| Formula | Symmetry | System | Functional | Density of states within about 0.4 eV of the Fermi level [states/eV per atom] |
|---|---|---|---|---|
| Pt₃Se₄Te₂ | P3m1 | Pt-site Nb (site 2 of 3), 1 in every 12 substituted | rev-vdW-DF2 | 0.339 |
| anti-ThCr2Si2-type La₂BiO₂ | - | neutral O interstitial, supercell of 25 atoms | PBE+D3(BJ) | 0.135 |